Computed values

MACE-MPA-0 (machine-learned potential) run on Ba-Pd-Ag-Zn compound BaPdAgZn (#160) finished: lowest optical phonon frequency at Γ (imaginary shown as negative) = 47.12 1/cm
PET-OMAD-S (machine-learned potential) run on Ba-Sr-Ag-Zn compound BaSrAg2Zn2 (#164) finished: lowest optical phonon frequency at Γ (imaginary shown as negative) = 62.19 1/cm
PBEsol run on Ni2AgAl3 (P4/mmm) finished: lowest optical phonon frequency at Γ (imaginary shown as negative) = 80.17 1/cm
MACE-MPA-0+D3(BJ) (machine-learned potential) run on MgV2Cl6 (magnesium vanadium chloride) (#12) (remark: not the ground state) finished: lowest optical phonon frequency at Γ (imaginary shown as negative) = 82.79 1/cm
EAM (force field) run on Fe9PtPd2 (P-3m1) finished: lowest optical phonon frequency at Γ (imaginary shown as negative) = 74.08 1/cm
PET-OMat-S+D3(BJ) (machine-learned potential) run on CaMgGe (P4/nmm) finished: lowest optical phonon frequency at Γ (imaginary shown as negative) = 103.5 1/cm
PET-OMAD-S (machine-learned potential) run on Ti4Ir3 (P63/m) finished: lowest optical phonon frequency at Γ (imaginary shown as negative) = 99.34 1/cm
EAM (force field) run on Ni-Al compound Ni5Al (#189) finished: lowest optical phonon frequency at Γ (imaginary shown as negative) = 146.4 1/cm
PBEsol run on SrPdF6 (R-3m) finished: lowest optical phonon frequency at Γ (imaginary shown as negative) = -53.51 1/cm
PBEsol run on Ti5NbAl6 (Immm) finished: lowest optical phonon frequency at Γ (imaginary shown as negative) = 40.93 1/cm
PET-OMat-S (machine-learned potential) run on K5AuP2 (potassium gold phosphide) (#166) finished: lowest optical phonon frequency at Γ (imaginary shown as negative) = 45.46 1/cm
MACE-MPA-0 (machine-learned potential) run on Mg2Sc6O (magnesium scandium oxide) (#225) finished: lowest optical phonon frequency at Γ (imaginary shown as negative) = 73.73 1/cm
PBEsol run on Ni3AgSn2Sb (Cm) finished: lowest optical phonon frequency at Γ (imaginary shown as negative) = 78.46 1/cm
MACE-MPA-0 (machine-learned potential) run on TiRh2Si (titanium rhodium silicide) (#139) finished: lowest optical phonon frequency at Γ (imaginary shown as negative) = 111.0 1/cm
SevenNet-0 (machine-learned potential) run on La3N2S (#164) finished: lowest optical phonon frequency at Γ (imaginary shown as negative) = 53.62 1/cm
PET-OMat-S (machine-learned potential) run on Y-Pd-Ga compound Y2PdGa (#123) finished: lowest optical phonon frequency at Γ (imaginary shown as negative) = 84.98 1/cm